1. amorphous SiO2 with 4.1 OH per nm², reaction O-H* + GeCl4 → O-GeCl3* + HCl, 1.45 nm² cell: HSE06-D3(BJ)//r²SCAN+rVV10 (remark: r2SCAN+rVV10 missed its lab check on barriers; a higher saddle may lie on the way; one patch of a glass that a learned potential made; the slab has a lower form) transition-state level, with the zero of energy at the separated reactants 0.41 eV
2. amorphous HfO2 with 6.7 OH per nm², reaction O-H* + HfCl4 → O-HfCl3* + HCl at a full inhibitor layer of ethanol (bound by EtOH + OH* → C2H5O* + H2O; 5.9 per nm²), 1.19 nm² cell: r²SCAN+rVV10 (remark: not checked against measurements; one patch of a glass that a learned potential made) transition-state level, with the zero of energy at the separated reactants 0.78 eV, reaction barrier from the adsorbed state 1.33 eV, change in transition-state energy due to the inhibitor (inhibited − uninhibited, most favorable site on each) 2.42 eV, energy change of reaction from isolated reactants to adsorbed products -0.65 eV, reaction energy to the fully separated products, referenced to the separated reactants 0.03 eV
3. amorphous Si3N4 with 4.3 NH2 and 4.3 NH per nm², reaction [C5H9O2]* + MoCl5 → Cl* + [C5H9O2]MoCl4 at a full inhibitor layer of pivalic acid (bound by tBuCOOH + NH2* → C5H9O2* + NH3; 3.4 per nm²), 1.16 nm² cell: rev-vdW-DF2//r²SCAN+rVV10 (remark: not checked against measurements; from a constrained structure, not a true saddle; its edge-sharing tetrahedra may be unusually reactive; one patch of a glass that a learned potential made; the slab has a lower form) transition-state level, with the zero of energy at the separated reactants 5.12 eV, reaction barrier from the adsorbed state 5.61 eV
4. Si0.5Ge0.5(100)-(2×1) slab with one H adsorbed on each atom of the surface dimers, reaction Ge-H* + SiH2Cl2 → Ge-Cl* + SiH3Cl, simulation cell cross-section 1.22 nm²: ωB97M-V//r²SCAN+rVV10 with a CCSD(T) cluster correction (remark: r2SCAN+rVV10 missed its lab check on barriers; one random arrangement of the alloy) transition-state level, with the zero of energy at the separated reactants 1.28 eV
5. bare Ru(0001) slab, reaction Ru(C6H6)(chd) → C12H13Ru* + H* (by C-H scission; Ru(C6H6)(chd) = (benzene)(1,3-cyclohexadiene)ruthenium) at a full inhibitor layer of acetylacetone (enol) (bound by Hacac → C5H7O2* + ½ H2; 2.5 per nm²), simulation cell cross-section 1.57 nm²: r²SCAN+rVV10 (remark: not checked against measurements; an unconfirmed saddle; the inhibitors move aside, over an unknown barrier) transition-state level, with the zero of energy at the separated reactants 0.40 eV, reaction barrier from the adsorbed state 1.28 eV, change in transition-state energy due to the inhibitor (inhibited − uninhibited, most favorable site on each) 3.52 eV
6. bare W(110) slab, reaction Ru(tmm)(CO)3 → C7H5O3Ru* + H* (by C-H scission; Ru(tmm)(CO)3 = tricarbonyl(trimethylenemethane)ruthenium) at a full inhibitor layer of butanethiol (bound by BuSH → C4H9* + S* + ½ H2; 2.7 per nm²), less one molecule per cell,, simulation cell cross-section 1.48 nm²: optB88-vdW//r²SCAN+rVV10 (remark: not checked against measurements; a lower path may exist; other bonds change too; the inhibitors move aside, over an unknown barrier; the top may be a constrained point on the way into the layer) transition-state level, with the zero of energy at the separated reactants -1.18 eV, change in transition-state energy due to the inhibitor (inhibited − uninhibited, most favorable site on each) 3.41 eV
7. a-Al2O3 slab with 7.2 surface OH per nm², reaction Ru(tmm)(CO)3 → Ru(tmm)(CO)2* + CO (Ru(tmm)(CO)3 = tricarbonyl(trimethylenemethane)ruthenium) at a full inhibitor layer of butylphosphonic acid (bound by BuPO3H2 + OH* → PC4H10O3* + H2O; 5.4 per nm²), less one molecule per cell,, simulation cell cross-section 1.11 nm²: HSE06-D3(BJ)//r²SCAN+rVV10 (remark: not checked against measurements; a structure isn't fully relaxed; from a constrained structure, not a true saddle; one patch of a glass that a learned potential made; other bonds change too; the reference layer relaxed to a lower form; the slab has a lower form) transition-state level, with the zero of energy at the separated reactants 5.96 eV, reaction barrier from the adsorbed state 6.54 eV, change in transition-state energy due to the inhibitor (inhibited − uninhibited, most favorable site on each) 5.21 eV
8. Cu native-oxide surrogate, Cu2O(100) with 5.6 bridging OH per square nanometer, reaction O-H* + MoCl5 → O-MoCl4* + HCl at a full inhibitor layer of butylphosphonic acid (bound by BuPO3H2 + OH* → PC4H10O3* + H2O; 5.6 per nm²), less one molecule per cell,, simulation cell cross-section 1.43 nm²: HSE06-D3(BJ)//r²SCAN+rVV10 (remark: not checked against measurements; a higher saddle may lie on the way; a surface atom is drawn up, over an unknown barrier; an unconfirmed saddle; the reference layer relaxed to a lower form) transition-state level, with the zero of energy at the separated reactants -0.13 eV, change in transition-state energy due to the inhibitor (inhibited − uninhibited, most favorable site on each) 1.87 eV
9. bare Mo(110), reaction Ru(EtCp)2 → C14H17Ru* + H* (by C-H scission; Ru(EtCp)2 = bis(ethylcyclopentadienyl)ruthenium) at a full inhibitor layer of butylphosphonic acid (bound by BuPO3H2 → PC4H10O3* + ½ H2; 5.9 per nm²), 1.54 nm² cell: rev-vdW-DF2//r²SCAN+rVV10 (remark: not checked against measurements; a surface atom is drawn up, over an unknown barrier; an inhibitor lifts off the surface, over an unknown barrier; from a constrained structure, not a true saddle; includes a rearrangement of the surface; its electronic state is in doubt; the inhibitors move aside, over an unknown barrier) transition-state level, with the zero of energy at the separated reactants 8.82 eV, reaction barrier from the adsorbed state 9.27 eV, change in transition-state energy due to the inhibitor (inhibited − uninhibited, most favorable site on each) 11.52 eV
10. OH-terminated a-MoO3 (4.1 OH/nm²) as a model for molybdenum native oxide, reaction [C4H9S]* + MoCl5 → Cl* + [C4H9S]MoCl4 at a full inhibitor layer of butanethiol (bound by BuSH + OH* → C4H9S* + H2O; 4.1 per nm²), less one molecule per cell,, simulation cell cross-section 1.46 nm²: optB88-vdW//r²SCAN+rVV10 (remark: not checked against measurements; one patch of a glass that a learned potential made) transition-state level, with the zero of energy at the separated reactants -0.43 eV, reaction barrier from the adsorbed state 0.68 eV
11. TiN (100), bare, reaction MoCp2H2 → MoH2(C5H5)* + C5H5* (MoCp2H2 = bis(cyclopentadienyl)dihydridomolybdenum) at a full inhibitor layer of acetylacetone (enol) (bound by Hacac → C5H7O2* + ½ H2; 3.4 per nm²), simulation cell cross-section 1.78 nm²: rev-vdW-DF2//r²SCAN+rVV10 (remark: not checked against measurements; a structure isn't fully relaxed; from a constrained structure, not a true saddle) transition-state level, with the zero of energy at the separated reactants 4.90 eV, reaction barrier from the adsorbed state 5.40 eV, change in transition-state energy due to the inhibitor (inhibited − uninhibited, most favorable site on each) 6.58 eV
12. amorphous SiOC (9 at.% C, no H, modeled as Si42C10O64), reaction Si-C + H2O → Si-OH + H-C of one molecule with one Si-C bond, site-averaged over 3 representative bonds: rev-vdW-DF2 on r²SCAN+rVV10 geometries (remark: barely checked against measurements; the glass is a bond-switching model; probably about 0.2 eV too low, to judge by coupled cluster on molecules) transition-state energy relative to the gas-phase molecule and pristine glass 2.42 eV, activation energy Ea from the lowest-energy pre-reaction state at the bond 2.31 eV
13. Si27C18O45H54 model of organosilicate glass (SiCOH) with a methyl-to-silicon ratio of 2:3, reaction Si-O + HF → Si-F + H-O of one molecule with one Si-O bond, minimum from a search over such bonds: r²SCAN+rVV10 (remark: barely checked against measurements; the glass is a bond-switching model; probably about 0.2 eV too low, to judge by coupled cluster on molecules) transition-state energy relative to the gas-phase molecule and pristine glass 0.56 eV
14. bare Cu(111), reaction HfCp(NMe2)3 → Hf(C5H5)(NMe2)2* + NMe2* (HfCp(NMe2)3 = (cyclopentadienyl)tris(dimethylamido)hafnium) at a full inhibitor layer of 1,3-dimethylimidazol-2-ylidene (bound by IMe → C5H7N2* + ½ H2; 3.4 per nm²), less one molecule per cell,, 1.48 nm² cell: r²SCAN+rVV10 (remark: not checked against measurements; the inhibitors move aside, over an unknown barrier) transition-state level, with the zero of energy at the separated reactants 1.93 eV, reaction barrier from the adsorbed state 2.92 eV, change in transition-state energy due to the inhibitor (inhibited − uninhibited, most favorable site on each) 2.71 eV, energy change of reaction from isolated reactants to adsorbed products 1.35 eV
15. a-C:H (36 at.% H, C96H54), reaction C=C + H2O → C(OH)-CH of one molecule with one C=C bond, minimum from a search over such bonds: PBE0-D3(BJ) on r²SCAN+rVV10 geometries (remark: barely checked against measurements; the glass is a bond-switching model; probably about 0.2 eV too low, to judge by coupled cluster on molecules) transition-state energy relative to the gas-phase molecule and pristine glass 1.69 eV
16. Si(100)(2×1)-Cl, one Cl atop each dimer atom, etch step (*Ge)SiCl3 + Cl(g) → *Ge• + SiCl4(g) (Cl• breaking the last Si-Ge back bond, from the Si side; once the site has reacted with 2 Cl2; Ge in place of two of the site's Si neighbours), 1.18 nm^2 surface supercell: r²SCAN+rVV10 (remark: this method missed its lab check on barriers; includes the strain of a crowded layer; semilocal DFT tends to lower or remove radicals' barriers; without the halogen atom's spin-orbit coupling) relative energy of the transition state, with the separated reactants as zero 0.03 eV